DFT results

Compound	Space group	Functional	Lowest zone-center optical phonon frequency (negative if imaginary) [cm⁻¹]
GaTa	Cmcm, no. 63	HSE06	74.16